Calculated properties

Formula	System	Method	Remark	Result
(2×1)-reconstructed Si₀.₅Ge₀.₅(100) with each dimer atom capped by a single Cl	O atom (bonded to O, and to Si of the surface; O-O 1.51 Å, O-surface Si 1.66 Å) of intact adsorbed O2, 0.82 nm⁻² coverage	PBEsol ΔSCF on r2SCAN+rVV10 geometries	one random arrangement of the alloy; at best metastable, as a reacted form is lower; a bond of the surface opens; less sure, as electrons probably drifted into a level that the hole pulls down	O 1s core ionization energy (relative to the vacuum level of the surface with no adsorbate, calibrated using one experimental peak) 537.58 eV
a-Si₂N₂O terminated by NH₂ (1.7 nm⁻²), OH (3.4 nm⁻²) and NH (3.4 nm⁻²)	surface O atom (bonded to H and Si, and to Hf of the adsorbate; donating an H bond to O; 1.3 Å below the adsorbate-free surface's top heavy atom) beside intact adsorbed Hf(OMe)4, 0.85 nm⁻² coverage	PBEsol ΔSCF on r2SCAN+rVV10 geometries	its lab check passed, but had no case like this; one small patch, and a learned potential made the glass; the surface is metastable, as it has a lower form	O 1s core ionization energy (relative to the vacuum level of the surface with no adsorbate, calibrated using one experimental peak) 537.23 eV; O 1s binding energy shift relative to the substrate peak 0.88 eV
hydroxylated monoclinic HfO2(001), with 7.6 bridging OH per nm²	surface O atom (bonded to 2 Hf, and to Hf of the adsorbate; 0.1 Å below the adsorbate-free surface's top heavy atom; O-Hf 2.07 to 2.14 Å, O-adsorbate Hf 2.02 Å; one of 2 alike) beside the adsorbed product of the step O-H* + (O)2Hf(NEtMe)2* → (O)3Hf(NEtMe)* + HNEtMe (earlier: Hf(NEtMe)4 binds at O-H and loses NEtMe as HNEtMe, then the grafted group loses NEtMe as HNEtMe to another O-H), coverage 0.95 per nm²	r2SCAN ΔSCF on r2SCAN+rVV10 geometries	its lab check passed, but had no case like this; the product may have lower forms	O 1s core ionization energy (relative to the vacuum level of the surface with no adsorbate, calibrated using one experimental peak) 535.06 eV; O 1s binding energy shift relative to the substrate peak -0.24 eV; initial-state O 1s chemical shift referenced to the substrate signal -0.36 eV; final-state (screening) contribution to the O 1s binding energy shift from the substrate line 0.12 eV
hydroxylated (001) surface of anatase TiO₂ with 4.7 terminal OH groups per nm²	surface O atom (bonded to H and Ti, and to Mo of the adsorbate; 0.4 Å above the adsorbate-free surface's top heavy atom) beside the adsorbed product of the step O-H* + MoO2Cl2 → O-MoO2Cl* + HCl, 0.78 nm⁻² coverage	r2SCAN ΔSCF on r2SCAN+rVV10 geometries	its lab check passed, but had no case like this; the real surface's full reconstruction is left out; the product may have lower forms	O 1s core ionization energy (relative to the vacuum level of the surface with no adsorbate, calibrated using one experimental peak) 537.52 eV; O 1s binding energy shift relative to the substrate peak 1.86 eV; initial-state O 1s chemical shift referenced to the substrate signal 0.52 eV; final-state (screening) contribution to the O 1s binding energy shift from the substrate line 1.34 eV
Ru(0001)-(2×2) with 0.25 ML of O in hcp sites	surface O atom (bonded to 2 Ru, and to Si of the adsorbate; 0.6 Å above the adsorbate-free surface's top heavy atom) beside reacted SiMeCl3 (split into CH3ClSi (on O and Ru) and 2 × Cl (on Ru)), 0.99 nm⁻² coverage	PBEsol ΔSCF on r2SCAN+rVV10 geometries	its lab check passed, but had no case like this; other products may be lower	O 1s BE (vs. EF, one-point calibration to experiment) 530.15 eV
fluorinated wurtzite ZnO(10-10), with 11.9 F per nm²	surface O atom (bonded to 2 Zn, and to Hf of the adsorbate; 1.7 Å below the adsorbate-free surface's top heavy atom) beside intact adsorbed HfCl4, coverage 0.75 per nm²	r2SCAN ΔSCF on r2SCAN+rVV10 geometries	its lab check passed, but had no case like this; the surface is metastable, as it has a lower form; at best metastable, as a reacted form is lower; a bond of the surface opens	O 1s core ionization energy (relative to the vacuum level of the surface with no adsorbate, calibrated using one experimental peak) 537.43 eV; O 1s binding energy shift relative to the substrate peak 0.26 eV; initial-state O 1s chemical shift referenced to the substrate signal 0.08 eV; final-state (screening) contribution to the O 1s binding energy shift from the substrate line 0.18 eV
clean hexagonal La₂O₃(0001)	surface O atom (bonded to O and 4 La; 2.2 Å below the adsorbate-free surface's top heavy atom) beside reacted F2 (split into 2 × F (on La)), 0.83 nm⁻² coverage	r2SCAN ΔSCF on r2SCAN+rVV10 geometries	its lab check passed, but had no case like this; other products may be lower; a little less sure, as it converged slowly	O 1s core ionization energy (relative to the vacuum level of the surface with no adsorbate, calibrated using one experimental peak) 536.18 eV
Si(110), with one H on each top Si atom	O atom (bonded to Ru; one of 2 alike) of intact adsorbed RuO4, coverage 0.80 per nm²	r2SCAN ΔSCF on r2SCAN+rVV10 geometries	its lab check passed, but had no case like this; at best metastable, as a reacted form is lower; a bond of the surface opens; less sure, as electrons probably drifted into a level that the hole pulls down	O 1s core ionization energy (relative to the vacuum level of the surface with no adsorbate, calibrated using one experimental peak) 535.08 eV
α-Al₂O₃ (0001) (hydroxylated, bridging OH: 15.3 nm⁻²)	surface O atom (bonded to H and Al, and to Nb of the adsorbate; donating 2 H bonds to O; 0.2 Å above the adsorbate-free surface's top heavy atom) beside intact adsorbed Nb(OEt)5, 0.73 nm⁻² coverage	r2SCAN ΔSCF on r2SCAN+rVV10 geometries	its lab check passed, but had no case like this	O 1s core ionization energy (relative to the vacuum level of the surface with no adsorbate, calibrated using one experimental peak) 535.97 eV; O 1s binding energy shift relative to the substrate peak 1.73 eV; initial-state O 1s chemical shift referenced to the substrate signal 1.64 eV; final-state (screening) contribution to the O 1s binding energy shift from the substrate line 0.09 eV
hydroxyl-covered monoclinic ZrO₂(-111) with a bridging OH density of 4.5 × 10¹⁴ cm⁻²	surface O atom (bonded to 3 Zr, and to B of the adsorbate; 0.8 Å below the adsorbate-free surface's top heavy atom) beside intact adsorbed BCl3, 0.75 nm⁻² coverage	PBEsol ΔSCF on r2SCAN+rVV10 geometries	its lab check passed, but had no case like this; a bond of the surface opens	O 1s core ionization energy (relative to the vacuum level of the surface with no adsorbate, calibrated using one experimental peak) 536.38 eV; O 1s binding energy shift relative to the substrate peak 1.55 eV
pristine Cu₂O(111)	O atom (in C4H10AlO; bonded to C and Al) of reacted AlMe2(OiPr) (split into C4H10AlO (on Cu and O) and CH3 (on O)), 0.81 nm⁻² coverage	PBEsol ΔSCF on r2SCAN+rVV10 geometries	its lab check passed, but had no case like this; another termination may be more stable; the surface is metastable, as it has a lower form; includes a rearrangement of the slab; other products may be lower	O 1s core ionization energy (relative to the vacuum level of the surface with no adsorbate, calibrated using one experimental peak) 536.21 eV; O 1s binding energy shift relative to the substrate peak 0.20 eV
adsorbate-free Cu (100) facet	O atom (bonded to H and C) of intact adsorbed acetic acid, 0.99 nm⁻² coverage	PBEsol ΔSCF on r2SCAN+rVV10 geometries	-	O 1s BE (vs. EF, one-point calibration to experiment) 533.57 eV
α-cristobalite SiO2(101) with 4.9 single silanols per nm²	surface O atom (bonded to Si, and to Ni of the adsorbate; level with the adsorbate-free surface's top heavy atom) beside the adsorbed product of the step O-H* + NiCp2 → O-Ni(C5H5)* + CpH, coverage 0.61 per nm²	r2SCAN ΔSCF on r2SCAN+rVV10 geometries	its lab check passed, but had no case like this; the product may have lower forms	O 1s core ionization energy (relative to the vacuum level of the surface with no adsorbate, calibrated using one experimental peak) 536.68 eV; O 1s binding energy shift relative to the substrate peak -1.29 eV; initial-state O 1s chemical shift referenced to the substrate signal -0.48 eV; final-state (screening) contribution to the O 1s binding energy shift from the substrate line -0.81 eV
TaN(001)/a-HfO₂/TaN(001) stack with 4.8 extra O atoms per nm²	added O atom (bonded to 4 Ta at 1.99 to 2.07 Å; 3.2 Å into the electrode from the electrode's outer plane) at interstitial O (3.2 Å into the electrode from the electrode's outer plane) in a stack	r2SCAN ΔSCF	atoms' shifts narrowly missed their lab check; one small model of the interface; the stack has a lower, rebuilt form; includes a wider rearrangement of the stack	Fermi-level-referenced O 1s binding energy (calibrated with one measured line) 531.46 eV
pristine MgO(100)	O atom (bonded to C and Al, and to Mg of the surface) of intact adsorbed AlMe2(OiPr), 0.71 nm⁻² coverage	HSE06 ΔSCF on r2SCAN+rVV10 geometries	its lab check passed, but had no case like this	O 1s core ionization energy (relative to the vacuum level of the surface with no adsorbate, calibrated using one experimental peak) 535.55 eV; O 1s binding energy shift relative to the substrate peak 1.85 eV
C-type (bixbyite) Y₂O₃(111) without adsorbates	O atom (in CHO2; bonded to C, and to Y of the surface) of reacted HCOOH (split into CHO2 (on Y) and H (on O)), 0.52 nm⁻² coverage	r2SCAN ΔSCF on r2SCAN+rVV10 geometries	its lab check passed, but had no case like this; other products may be lower; less sure, as electrons probably drifted into a level that the hole pulls down	O 1s core ionization energy (relative to the vacuum level of the surface with no adsorbate, calibrated using one experimental peak) 537.11 eV; O 1s binding energy shift relative to the substrate peak 3.30 eV; final-state (screening) contribution to the O 1s binding energy shift from the substrate line 1.44 eV
orthorhombic Hf₀.₅Zr₀.₅O₂ sandwiched between two TiN(111) electrodes with 5.6 extra O/nm²	O atom (bonded to 1 Si at 1.86 Å, 2 Hf at 2.19 to 2.43 Å and 2 Ti at 2.42 to 2.43 Å; bonded to the added Si; 1.3 Å outside the electrode's outer plane that the polarization points towards) at Si on Ti's site (in the electrode's outer plane that the polarization points towards) in a stack	LAK ΔSCF on r2SCAN geometries	atoms' shifts narrowly missed their lab check; one small model of the interface; the oxide has a head-to-head domain wall; the oxide's binding energies are probably too high	Fermi-level-referenced O 1s binding energy (calibrated with one measured line) 532.27 eV
bare Ir(111)	O atom (bonded to C and Ti) of intact adsorbed Ti(OMe)4, coverage 0.98 per nm²	PBEsol ΔSCF on r2SCAN+rVV10 geometries	its lab check passed, but had no case like this	O 1s BE (vs. EF, one-point calibration to experiment) 530.99 eV
bare GaN(10-10)	O atom (bonded to N and Ga of the surface) of adsorbed atomic O, coverage 1.01 per nm²	HSE06 ΔSCF on r2SCAN+rVV10 geometries	its lab check passed, but had no case like this	O 1s core ionization energy (relative to the vacuum level of the surface with no adsorbate, calibrated using one experimental peak) 535.42 eV
a-InGaZnO₄ (6.9 OH/nm²)	O atom (in C8H19N2OW; bonded to H and W; accepting an H bond from O) of the adsorbed product of the step O-W(NtBu)2(NMe2)* + H2O → O-W(NtBu)2(OH)* + HNMe2 (earlier: W(NtBu)2(NMe2)2 binds at O-H and loses NMe2 as HNMe2), 0.86 nm⁻² coverage	r2SCAN ΔSCF on r2SCAN+rVV10 geometries	its lab check passed, but had no case like this; one small patch, and a learned potential made the glass; the surface is metastable, as it has a lower form; the product may have lower forms	O 1s core ionization energy (relative to the vacuum level of the surface with no adsorbate, calibrated using one experimental peak) 536.57 eV; O 1s binding energy shift relative to the substrate peak 2.02 eV; initial-state O 1s chemical shift referenced to the substrate signal 0.97 eV; final-state (screening) contribution to the O 1s binding energy shift from the substrate line 1.05 eV
TiN(001)/a-HfO₂/TiN(001) stack	O atom (bonded to 3 Hf at 1.99 to 2.19 Å; 2.2 Å from the defect's centre; 3.6 Å into the amorphous HfO2 from the electrode's outer plane) at interstitial F (1.7 Å into the amorphous HfO2 from the electrode's outer plane) in a stack	LAK ΔSCF on r2SCAN geometries	atoms' shifts narrowly missed their lab check; one small model of the interface; the stack has a lower, rebuilt form; includes a wider rearrangement of the stack; atoms move off their sites; the oxide's binding energies are probably too high	Fermi-level-referenced O 1s binding energy (calibrated with one measured line) 531.00 eV
bare TiN(100)	O atom (bonded to Mo, and to Ti of the surface) of intact adsorbed MoOCl4, coverage 0.86 per nm²	r2SCAN ΔSCF on r2SCAN+rVV10 geometries	its lab check passed, but had no case like this; partly dissociated, with a bond stretched by over 18%; may be in another magnetic state; may include a change of magnetic state	O 1s BE (vs. EF, one-point calibration to experiment) 529.00 eV
adsorbate-free Rh (111) facet	O atom (bonded to H and Si, and to Rh of the surface) of intact adsorbed SiMe3(OH), 1.01 nm⁻² coverage	PBEsol ΔSCF on r2SCAN+rVV10 geometries	its lab check passed, but had no case like this	O 1s BE (vs. EF, one-point calibration to experiment) 532.22 eV
hydroxylated (111)-oriented slab of bixbyite In₂O₃ with 3.4 bridged OH groups per nm²	surface O atom (bonded to 2 H and In; donating an H bond to O; 0.5 Å above the adsorbate-free surface's top heavy atom) beside reacted acetylacetone (enol) (split into C5H7O2 (on In) and H (on O)), 0.56 nm⁻² coverage	r2SCAN ΔSCF on r2SCAN+rVV10 geometries	other products may be lower	O 1s core ionization energy (relative to the vacuum level of the surface with no adsorbate, calibrated using one experimental peak) 537.78 eV; O 1s binding energy shift relative to the substrate peak 3.91 eV; initial-state O 1s chemical shift referenced to the substrate signal 1.78 eV; final-state (screening) contribution to the O 1s binding energy shift from the substrate line 2.13 eV
monoclinic-phase HfO₂(010) capacitor with Mo(110) electrodes and 5.6 excess O atoms per nm²	O atom (bonded to 3 Hf at 2.07 to 2.13 Å; 2.3 Å from the defect's centre; 3.7 Å into the monoclinic HfO2(010) from the electrode's outer plane) at an O vacancy (1.7 Å into the monoclinic HfO2(010) from the electrode's outer plane) in a stack	PBEsol ΔSCF on r2SCAN geometries	atoms' shifts narrowly missed their lab check; one small model of the interface; the oxide's binding energies are probably too high	Fermi-level-referenced O 1s binding energy (calibrated with one measured line) 531.03 eV
pristine NiAl(110)	O atom (bonded to W, and to Al of the surface) of intact adsorbed WOCl4, 1.08 nm⁻² coverage	PBEsol ΔSCF on r2SCAN+rVV10 geometries	its lab check passed, but had no case like this; partly dissociated, with a bond stretched by over 18%	O 1s BE (vs. EF, one-point calibration to experiment) 530.91 eV
bare Pt(111)	O atom (bonded to H and C) of intact adsorbed HCOOH, coverage 0.94 per nm²	r2SCAN ΔSCF on r2SCAN+rVV10 geometries	-	O 1s BE (vs. EF, one-point calibration to experiment) 533.06 eV
W(110) with one threefold-site O atom per two top-layer W atoms (2×1 periodicity)	O atom (in ClMoO2; bonded to Mo, and to W of the surface; one of 2 alike) of the adsorbed product of the step MoO2Cl2 → MoO2Cl* + Cl*, 0.88 nm⁻² coverage	PBEsol ΔSCF on r2SCAN+rVV10 geometries	its lab check passed, but had no case like this; the product may have lower forms	O 1s BE (vs. EF, one-point calibration to experiment) 530.28 eV
amorphous Al2O3 between TaN(001) electrodes	mean line of the regular O atoms 3 to 5.5 Å from the metal in the amorphous Al2O3 in a stack	PBEsol ΔSCF on r2SCAN geometries	one small model of the interface; the stack has a lower, rebuilt form; the oxide's binding energies are probably too high	Fermi-level-referenced O 1s binding energy (calibrated with one measured line) 532.60 eV
a-Ta₂O₅ (4.7 OH/nm²)	surface O atom (bonded to 2 Ta, and to Ti of the adsorbate; 1.8 Å below the adsorbate-free surface's top heavy atom) beside the adsorbed product of the step O-Ti(OiPr)3* + H2O → O-Ti(OH)(OiPr)2* + iPrOH (earlier: Ti(OiPr)4 binds at O-H and loses OiPr as iPrOH), 0.79 nm⁻² coverage	PBEsol ΔSCF on r2SCAN+rVV10 geometries	its lab check passed, but had no case like this; one small patch, and a learned potential made the glass; the surface is metastable, as it has a lower form; the product may have lower forms	O 1s core ionization energy (relative to the vacuum level of the surface with no adsorbate, calibrated using one experimental peak) 534.96 eV; O 1s binding energy shift relative to the substrate peak -0.38 eV
bare zinc-blende ZnS(110)	O atom (bonded to Mo, and to Zn of the surface; one of 2 alike) of intact adsorbed MoO2Cl2, coverage 0.82 per nm²	PBEsol ΔSCF on r2SCAN+rVV10 geometries	its lab check passed, but had no case like this; less sure, as electrons probably drifted into a level that the hole pulls down	O 1s core ionization energy (relative to the vacuum level of the surface with no adsorbate, calibrated using one experimental peak) 536.78 eV
amorphous HfO2 between W(110) electrodes with 6.2 more O per nm²	O atom (bonded to 3 W at 2.06 to 2.35 Å and 1 Hf at 2.06 Å; 2.6 Å from the defect's centre; 1.4 Å outside the electrode's outer plane) at interstitial O (1.3 Å outside the electrode's outer plane) in a stack	LAK ΔSCF on r2SCAN geometries	atoms' shifts narrowly missed their lab check; one small model of the interface; the stack has a lower, rebuilt form; includes a wider rearrangement of the stack; the oxide's binding energies are probably too high	Fermi-level-referenced O 1s binding energy (calibrated with one measured line) 531.19 eV